Relaxed structures from a DFT study of interstitial V at the 90° Shockley partial in Si (Fd-3m)

They can include metastable forms and reference structures, such as a clean host or a free molecule. Learned potentials proposed many of the starting structures, and made any amorphous part.

The defect in the dipole's cell (Si576V, net moment 1 μB), relaxed in r2SCAN:
577
Lattice="18.8602 -18.9094 0.0129 21.0645 18.9094 -0.0214 0 0 15.3992" pbc="T T T"
Si 19.649 -16.155 0.026
Si 21.836 -15.358 0.022
Si 15.093 -12.979 0.012
Si 21.738 -13.004 0.012
Si 17.31 -12.194 0.015
Si 23.921 -12.183 0.008
Si 10.554 -9.859 0.014
Si 17.266 -9.83 0.009
Si 19.489 -9.053 0.006
Si 19.508 -6.693 0.002
Si 8.255 -5.889 0.01
Si 15.067 -5.891 0.001
Si 34.752 -3.57 0.039
Si 8.181 -3.515 0
Si 3.674 -2.765 0.026
Si 17.735 -0.402 0.004
Si 36.655 -0.4 0.025
Si 1.091 0.393 0.044
Si 34.421 0.403 0.006
Si 20.265 2.748 -0.005
Si 7.348 2.786 0.001
Si 34.07 2.754 -0.005
Si 13.751 2.896 0.012
Si 29.386 3.427 0.016
Si 15.958 3.614 0.001
Si 36.274 3.569 -0.001
Si 29.379 5.825 0.001
Si 22.623 5.896 -0.006
Si 16.016 5.951 0.005
Si 18.227 6.72 -0.002
Si 24.872 6.658 -0.001
Si 31.628 6.652 -0.002
Si 24.896 9.029 0.002
Si 18.241 9.068 0.006
Si 27.13 9.816 0.01
Si 13.836 9.856 0.023
Si 20.452 9.851 -0.001
Si 20.412 12.208 0.005
Si 27.1 12.194 0.002
Si 15.985 12.99 0.017
Si 22.625 12.989 0.001
Si 22.528 15.348 0.005
Si 18.071 16.149 0.019
Si 3.354 -0.404 0.089
Si 7.633 0.423 0.074
Si 13.794 12.198 0.06
Si 30.406 -2.779 0.151
Si 13.348 0.615 0.258
Si 30.001 -0.45 0.39
Si 11.137 0.616 1.253
Si 27.636 -0.736 1.655
Si 11.715 -3.425 1.804
Si 23.308 0.381 1.835
Si 10.584 2.867 1.758
Si 18.43 -12.989 1.941
Si 25.03 -12.965 1.92
Si 13.956 -12.203 1.942
Si 20.634 -12.208 1.936
Si 20.588 -9.855 1.93
Si 13.918 -9.826 1.929
Si 27.187 -9.822 1.901
Si 22.792 -9.07 1.928
Si 29.407 -9.095 1.925
Si 9.433 -9.046 1.941
Si 16.152 -9.04 1.938
Si 29.392 -6.774 1.931
Si 16.17 -6.67 1.937
Si 22.799 -6.728 1.922
Si 9.432 -6.64 1.93
Si 25.008 -5.975 1.91
Si 18.414 -5.899 1.931
Si 11.683 -5.824 1.868
Si 25.049 -3.641 1.897
Si 18.511 -3.537 1.931
Si 27.271 -2.999 1.915
Si 20.76 -2.752 1.917
Si 14.051 -2.7 1.903
Si 21.038 -0.401 1.905
Si 37.724 0.413 1.941
Si 23.631 2.725 1.901
Si 30.69 2.738 1.904
Si 4.084 2.756 1.938
Si 16.972 2.762 1.929
Si 25.938 3.45 1.891
Si 32.931 3.508 1.934
Si 6.235 3.602 1.905
Si 19.2 3.55 1.923
Si 12.718 3.731 1.916
Si 26.004 5.836 1.911
Si 19.299 5.907 1.922
Si 32.794 5.884 1.924
Si 12.739 6.038 1.925
Si 28.262 6.608 1.937
Si 21.526 6.694 1.919
Si 8.348 6.764 1.859
Si 14.948 6.755 1.928
Si 28.273 9.014 1.932
Si 14.944 9.087 1.94
Si 21.554 9.055 1.924
Si 23.782 9.835 1.923
Si 17.144 9.865 1.929
Si 17.1 12.21 1.935
Si 23.751 12.202 1.927
Si 19.297 12.997 1.93
Si 25.975 13 1.927
Si 19.197 15.349 1.934
Si 21.388 16.142 1.928
Si 21.089 18.503 1.936
Si 16.343 -16.136 1.955
Si 18.542 -15.344 1.953
Si 31.557 -5.917 2.001
Si 4.829 -3.542 1.954
Si 33.661 -2.794 1.978
Si 7.052 -2.712 1.958
Si 14.528 -0.372 2.003
Si 33.49 -0.433 2
Si 4.484 0.409 2.009
Si 16.744 0.407 1.952
Si 31.475 -3.562 2.07
Si 6.795 -0.344 2.11
Si 31.3 0.333 2.144
V 29.07 0.892 2.578
Si 11.233 -0.343 3.461
Si 24.376 -0.433 3.733
Si 9.474 3.68 3.694
Si 26.087 -9.078 3.834
Si 12.781 -9.029 3.847
Si 26.081 -6.752 3.843
Si 12.789 -6.63 3.824
Si 21.739 -5.91 3.847
Si 21.838 -3.553 3.837
Si 24.068 -2.781 3.827
Si 10.653 -2.649 3.752
Si 26.657 0.25 3.75
Si 27.059 2.598 3.807
Si 20.281 2.748 3.843
Si 13.691 2.784 3.821
Si 22.539 3.532 3.826
Si 15.905 3.563 3.848
Si 22.636 5.896 3.835
Si 9.455 6.005 3.76
Si 18.208 6.698 3.845
Si 24.888 6.662 3.829
Si 11.647 6.772 3.847
Si 18.23 9.05 3.848
Si 24.915 9.043 3.839
Si 20.442 9.84 3.849
Si 27.153 9.847 3.846
Si 27.144 12.242 3.846
Si 19.659 -16.148 3.881
Si 21.844 -15.347 3.876
Si 15.101 -12.979 3.87
Si 21.74 -12.997 3.863
Si 17.317 -12.195 3.869
Si 23.932 -12.202 3.856
Si 10.551 -9.873 3.862
Si 23.888 -9.86 3.851
Si 17.273 -9.834 3.86
Si 19.495 -9.055 3.856
Si 19.517 -6.696 3.851
Si 28.298 -6.046 3.856
Si 15.051 -5.867 3.861
Si 8.318 -5.808 3.863
Si 28.31 -3.74 3.874
Si 34.785 -3.574 3.888
Si 15.121 -3.49 3.865
Si 8.305 -3.393 3.856
Si 3.65 -2.772 3.871
Si 17.413 -2.739 3.858
Si 3.337 -0.41 3.879
Si 17.717 -0.389 3.913
Si 36.726 -0.394 3.893
Si 1.106 0.402 3.866
Si 13.43 0.427 3.895
Si 19.987 0.398 3.858
Si 34.507 0.417 3.897
Si 34.073 2.755 3.887
Si 7.301 2.888 3.857
Si 29.495 3.322 3.911
Si 36.278 3.571 3.865
Si 29.391 5.758 3.859
Si 15.993 5.917 3.85
Si 31.631 6.631 3.853
Si 11.639 9.092 3.854
Si 13.843 9.856 3.863
Si 13.813 12.19 3.885
Si 20.404 12.197 3.853
Si 16.002 12.988 3.865
Si 22.614 12.98 3.85
Si 22.512 15.338 3.852
Si 18.099 16.15 3.865
Si 30.405 -2.775 4.032
Si 7.705 0.597 4.127
Si 29.797 -0.517 4.514
Si 9.909 0.605 5.125
Si 27.674 -0.658 5.632
Si 10.453 2.848 5.626
Si 11.704 -3.434 5.737
Si 21.091 -0.407 5.75
Si 23.354 0.378 5.697
Si 23.649 2.728 5.735
Si 25.949 3.474 5.735
Si 12.665 3.585 5.748
Si 26.003 5.852 5.746
Si 8.361 6.742 5.71
Si 16.341 -16.142 5.82
Si 18.541 -15.348 5.812
Si 18.431 -12.991 5.798
Si 25.028 -12.951 5.794
Si 13.958 -12.194 5.791
Si 20.635 -12.207 5.792
Si 20.588 -9.854 5.785
Si 13.921 -9.822 5.773
Si 27.194 -9.835 5.754
Si 9.432 -9.051 5.786
Si 22.794 -9.069 5.776
Si 29.399 -9.071 5.789
Si 16.155 -9.041 5.782
Si 29.392 -6.75 5.798
Si 16.177 -6.676 5.775
Si 22.803 -6.726 5.774
Si 9.43 -6.649 5.784
Si 25.01 -5.963 5.768
Si 31.584 -5.97 5.832
Si 18.42 -5.902 5.775
Si 11.676 -5.831 5.762
Si 4.812 -3.559 5.786
Si 25.059 -3.633 5.769
Si 18.525 -3.544 5.768
Si 27.26 -2.93 5.781
Si 20.775 -2.753 5.762
Si 33.689 -2.781 5.806
Si 7.021 -2.714 5.773
Si 14.011 -2.693 5.812
Si 33.438 -0.417 5.78
Si 4.316 0.401 5.835
Si 16.585 0.415 5.835
Si 37.791 0.416 5.805
Si 4.087 2.766 5.79
Si 16.958 2.758 5.775
Si 19.196 3.544 5.763
Si 32.903 3.53 5.818
Si 6.243 3.623 5.802
Si 12.708 5.93 5.756
Si 19.297 5.904 5.768
Si 32.803 5.895 5.784
Si 28.258 6.62 5.766
Si 14.914 6.715 5.773
Si 21.528 6.685 5.761
Si 21.553 9.047 5.769
Si 28.271 9.02 5.764
Si 14.927 9.059 5.784
Si 17.137 9.834 5.773
Si 23.782 9.822 5.766
Si 17.105 12.179 5.776
Si 23.745 12.19 5.771
Si 19.299 12.987 5.781
Si 25.967 12.985 5.769
Si 19.207 15.341 5.787
Si 21.4 16.141 5.785
Si 21.162 18.511 5.799
Si 31.547 -3.642 5.873
Si 6.526 -0.379 5.888
Si 14.264 -0.332 5.94
Si 30.702 2.663 5.898
Si 31.224 0.346 6.15
Si 9.812 -0.377 7.31
Si 10.401 -2.685 7.595
Si 24.41 -0.419 7.623
Si 26.705 0.314 7.559
Si 9.471 3.671 7.584
Si 9.447 5.994 7.636
Si 19.662 -16.151 7.738
Si 21.846 -15.35 7.729
Si 15.083 -12.992 7.723
Si 21.748 -12.994 7.717
Si 17.303 -12.199 7.721
Si 23.931 -12.167 7.711
Si 10.55 -9.863 7.716
Si 17.264 -9.835 7.713
Si 23.899 -9.826 7.704
Si 19.488 -9.053 7.708
Si 12.785 -9.049 7.698
Si 26.105 -9.047 7.679
Si 12.81 -6.664 7.673
Si 19.51 -6.693 7.705
Si 26.119 -6.709 7.691
Si 8.254 -5.889 7.708
Si 15.065 -5.893 7.701
Si 21.736 -5.907 7.699
Si 28.332 -5.948 7.718
Si 28.373 -3.607 7.727
Si 34.792 -3.622 7.707
Si 8.178 -3.516 7.699
Si 15.162 -3.526 7.697
Si 21.834 -3.548 7.696
Si 3.673 -2.767 7.73
Si 17.435 -2.751 7.692
Si 24.064 -2.763 7.686
Si 17.748 -0.401 7.691
Si 36.726 -0.408 7.71
Si 19.995 0.397 7.66
Si 34.51 0.367 7.686
Si 20.28 2.747 7.682
Si 27.042 2.666 7.658
Si 34.043 2.71 7.743
Si 7.348 2.784 7.702
Si 13.752 2.894 7.708
Si 29.349 3.427 7.718
Si 22.542 3.528 7.667
Si 15.957 3.619 7.697
Si 36.248 3.555 7.727
Si 29.371 5.82 7.701
Si 22.629 5.889 7.683
Si 16.014 5.958 7.7
Si 24.879 6.648 7.679
Si 31.615 6.647 7.7
Si 11.651 6.737 7.676
Si 18.227 6.721 7.695
Si 24.898 9.022 7.689
Si 11.644 9.058 7.684
Si 18.24 9.069 7.703
Si 13.843 9.84 7.716
Si 20.453 9.848 7.698
Si 27.133 9.807 7.694
Si 13.812 12.174 7.745
Si 20.413 12.203 7.707
Si 27.1 12.188 7.694
Si 16.008 12.953 7.7
Si 22.625 12.985 7.702
Si 22.528 15.344 7.71
Si 18.094 16.136 7.71
Si 30.58 -2.849 7.847
Si 3.368 -0.405 7.809
Si 1.115 0.397 7.782
Si 7.629 0.421 7.777
Si 13.348 0.614 7.953
Si 31.135 -0.608 8.34
Si 11.137 0.615 8.95
Si 33.308 -0.597 9.436
Si 11.714 -3.423 9.502
Si 23.286 0.386 9.542
Si 10.586 2.865 9.456
Si 18.43 -12.991 9.643
Si 25.031 -12.967 9.621
Si 13.901 -12.253 9.642
Si 20.635 -12.202 9.637
Si 13.893 -9.861 9.63
Si 20.596 -9.846 9.63
Si 27.186 -9.829 9.599
Si 16.131 -9.062 9.638
Si 29.404 -9.108 9.62
Si 9.429 -9.04 9.639
Si 22.803 -9.049 9.628
Si 29.393 -6.79 9.626
Si 16.159 -6.685 9.636
Si 22.823 -6.699 9.622
Si 9.431 -6.637 9.628
Si 18.403 -5.907 9.629
Si 25.037 -5.92 9.613
Si 11.682 -5.822 9.567
Si 25.12 -3.569 9.61
Si 18.502 -3.543 9.629
Si 20.749 -2.754 9.615
Si 27.336 -2.802 9.642
Si 14.051 -2.698 9.6
Si 21.023 -0.401 9.599
Si 27.573 -0.444 9.565
Si 16.75 0.409 9.64
Si 23.623 2.732 9.599
Si 4.091 2.753 9.641
Si 16.977 2.765 9.622
Si 32.74 3.386 9.64
Si 25.919 3.48 9.596
Si 6.239 3.601 9.607
Si 19.209 3.55 9.614
Si 12.721 3.727 9.613
Si 32.726 5.801 9.622
Si 19.301 5.908 9.619
Si 25.994 5.856 9.608
Si 12.742 6.033 9.621
Si 28.252 6.629 9.635
Si 21.531 6.689 9.613
Si 8.347 6.759 9.557
Si 14.95 6.755 9.629
Si 28.266 9.025 9.625
Si 14.944 9.087 9.645
Si 21.555 9.05 9.622
Si 23.785 9.827 9.618
Si 17.146 9.86 9.632
Si 17.1 12.204 9.643
Si 23.751 12.195 9.627
Si 19.296 12.991 9.634
Si 25.976 12.993 9.624
Si 19.19 15.342 9.641
Si 21.382 16.137 9.634
Si 16.337 -16.148 9.663
Si 18.537 -15.348 9.658
Si 31.58 -6.011 9.714
Si 4.828 -3.548 9.655
Si 33.727 -2.889 9.653
Si 7.051 -2.714 9.659
Si 14.532 -0.37 9.696
Si 4.49 0.407 9.725
Si 37.691 0.397 9.67
Si 30.386 2.65 9.704
Si 21.07 18.497 9.658
Si 31.555 -3.691 9.777
Si 6.799 -0.347 9.817
Si 29.766 0.351 9.941
Si 11.238 -0.342 11.158
Si 9.478 3.676 11.393
Si 23.887 -9.861 11.548
Si 26.085 -9.082 11.529
Si 12.775 -9.029 11.545
Si 26.079 -6.756 11.536
Si 19.509 -6.704 11.548
Si 12.787 -6.63 11.522
Si 28.293 -6.057 11.541
Si 21.731 -5.912 11.543
Si 28.31 -3.75 11.544
Si 21.826 -3.557 11.534
Si 24.048 -2.769 11.523
Si 10.655 -2.648 11.451
Si 24.27 -0.415 11.494
Si 36.525 -0.415 11.543
Si 34.193 0.33 11.487
Si 26.489 0.35 11.455
Si 33.987 2.704 11.545
Si 13.695 2.785 11.52
Si 20.276 2.751 11.543
Si 22.533 3.536 11.53
Si 36.214 3.53 11.548
Si 15.911 3.563 11.546
Si 22.633 5.899 11.537
Si 9.457 5.999 11.458
Si 31.609 6.639 11.549
Si 18.211 6.699 11.547
Si 24.884 6.667 11.537
Si 11.65 6.761 11.543
Si 24.912 9.046 11.543
Si 11.641 9.076 11.546
Si 27.15 9.852 11.547
Si 27.143 12.244 11.545
Si 19.663 -16.152 11.577
Si 21.845 -15.349 11.573
Si 15.069 -13.013 11.561
Si 21.74 -12.999 11.561
Si 17.292 -12.216 11.563
Si 23.93 -12.203 11.554
Si 10.547 -9.868 11.559
Si 17.26 -9.851 11.556
Si 19.484 -9.064 11.553
Si 15.047 -5.868 11.558
Si 8.318 -5.807 11.563
Si 34.776 -3.593 11.618
Si 15.117 -3.49 11.562
Si 8.307 -3.393 11.555
Si 3.646 -2.778 11.572
Si 17.406 -2.739 11.555
Si 3.327 -0.416 11.586
Si 17.706 -0.387 11.608
Si 1.09 0.395 11.578
Si 13.437 0.427 11.591
Si 19.97 0.401 11.553
Si 26.988 2.679 11.555
Si 7.306 2.884 11.557
Si 29.316 3.435 11.64
Si 29.356 5.827 11.589
Si 15.995 5.918 11.552
Si 18.229 9.053 11.556
Si 13.846 9.838 11.582
Si 20.443 9.838 11.55
Si 13.813 12.167 11.623
Si 20.401 12.195 11.558
Si 15.996 12.974 11.58
Si 22.613 12.975 11.552
Si 22.507 15.334 11.556
Si 18.077 16.149 11.568
Si 30.434 -2.862 11.694
Si 7.714 0.595 11.828
Si 29.857 -0.604 12.108
Si 9.917 0.605 12.826
Si 27.668 -0.648 13.188
Si 10.457 2.849 13.326
Si 27.19 -9.845 13.448
Si 25.054 -3.627 13.449
Si 11.705 -3.433 13.436
Si 27.262 -2.932 13.443
Si 23.266 0.396 13.431
Si 12.669 3.585 13.449
Si 8.36 6.735 13.406
Si 16.323 -16.151 13.489
Si 18.527 -15.359 13.494
Si 18.421 -13 13.489
Si 25.026 -12.956 13.491
Si 13.946 -12.203 13.483
Si 20.627 -12.214 13.486
Si 20.583 -9.859 13.48
Si 13.915 -9.828 13.468
Si 22.789 -9.072 13.471
Si 29.4 -9.093 13.477
Si 9.43 -9.047 13.486
Si 16.15 -9.046 13.478
Si 29.386 -6.779 13.478
Si 16.173 -6.68 13.472
Si 22.798 -6.726 13.468
Si 9.431 -6.647 13.484
Si 25.006 -5.962 13.457
Si 18.415 -5.906 13.471
Si 11.677 -5.829 13.46
Si 4.814 -3.561 13.486
Si 18.515 -3.547 13.466
Si 20.76 -2.755 13.46
Si 33.641 -2.772 13.526
Si 7.023 -2.716 13.473
Si 14.011 -2.692 13.512
Si 21.035 -0.404 13.465
Si 33.285 -0.421 13.535
Si 4.323 0.399 13.529
Si 16.584 0.415 13.537
Si 37.66 0.392 13.462
Si 23.611 2.741 13.465
Si 30.626 2.691 13.53
Si 4.087 2.763 13.486
Si 16.957 2.757 13.476
Si 19.194 3.544 13.466
Si 25.899 3.499 13.475
Si 32.857 3.519 13.484
Si 6.244 3.619 13.499
Si 12.709 5.93 13.458
Si 19.297 5.904 13.471
Si 25.986 5.871 13.473
Si 32.788 5.889 13.47
Si 14.917 6.71 13.48
Si 21.527 6.686 13.465
Si 28.237 6.66 13.492
Si 21.553 9.047 13.472
Si 28.26 9.045 13.479
Si 14.928 9.054 13.501
Si 17.133 9.841 13.485
Si 23.782 9.823 13.471
Si 17.094 12.189 13.498
Si 23.746 12.189 13.473
Si 19.289 12.994 13.484
Si 25.968 12.984 13.471
Si 19.189 15.352 13.492
Si 21.385 16.141 13.484
Si 21.078 18.503 13.478
Si 31.56 -5.951 13.553
Si 31.493 -3.612 13.622
Si 6.531 -0.38 13.585
Si 14.263 -0.331 13.641
Si 31.053 0.37 13.823
Si 9.816 -0.376 15.01
Si 26.704 0.28 15.177
Si 10.403 -2.685 15.296
Si 24.39 -0.422 15.298
Si 9.472 3.673 15.284
Si 9.446 5.996 15.336
Si 23.882 -9.848 15.4
Si 26.086 -9.081 15.373
Si 12.79 -9.045 15.395
Si 26.081 -6.756 15.38
Si 12.812 -6.661 15.371
Si 28.295 -6.046 15.396
Si 21.733 -5.912 15.395
Si 28.308 -3.739 15.376
Si 21.825 -3.552 15.388
Si 15.162 -3.526 15.397
Si 17.434 -2.752 15.395
Si 24.053 -2.769 15.369
Si 19.974 0.399 15.382
Si 27.061 2.643 15.363
Si 22.52 3.537 15.389
Si 11.65 6.741 15.377
Si 11.641 9.063 15.386
